Simulation summary

When SnK₂SeTe (P2₁/m) (+0.75% uniaxial strain along [010]) is calculated with PBEsol, the energy difference ΔE with respect to the unstrained lattice is 0.202 meV per atom and the σ_uniaxial (tensile > 0) is 0.249 GPa.
When a sheet of ordered Sn₀.₅Ge₀.₅Bi₂Se₄ (+1% biaxial strain in its plane) is calculated with r2SCAN+D3(BJ), the energy difference ΔE with respect to the unstrained lattice is 1.349 meV per atom and the average in-plane stress σ2D (+ tensile, − compressive) is 1.070 N/m.
When Mg₃Pb₃SSe₅ (P3m1) (+1.5% shear strain between [0001] and [1-100]) is calculated with vdW-DF2, the energy difference ΔE with respect to the unstrained lattice is 0.481 meV per atom and the shear stress is 0.409 GPa.
When Ni₂Mn (P2₁/m) (+3% uniaxial strain along [100]) is calculated with r2SCAN (remark: doubtful), the energy difference ΔE with respect to the unstrained lattice is 4.184 meV per atom and the σ_uniaxial (tensile > 0) is 3.894 GPa.
We ran r2SCAN on ordered Zn₄Al₀.₅Ga₀.₅ (C2/m) (-1.5% biaxial strain in the (001) plane) (remark: doubtful) and found that its energy difference ΔE with respect to the unstrained lattice is 2.953 meV per atom.
When SnW₂S₆ (P3m1) (-2% biaxial strain in the (0001) plane) is calculated with r2SCAN+D3(BJ), the energy difference ΔE with respect to the unstrained lattice is 14.30 meV per atom and the half-trace of the in-plane stress tensor (compression negative) is -6.025 GPa.
When CaCu5-type lanthanum pentanickel (+1.12% shear strain between [0001] and [11-20]) is calculated with PET-OMat-S (machine-learned potential), the energy difference ΔE with respect to the unstrained lattice is 0.366 meV per atom and the shear stress is 0.736 GPa.
We ran BKS (force field) on β-tridymite silica (+0.75% shear strain between [11-20] and [0001]) and found that its energy difference ΔE with respect to the unstrained lattice is 0.139 meV per atom and its shear stress is 0.352 GPa.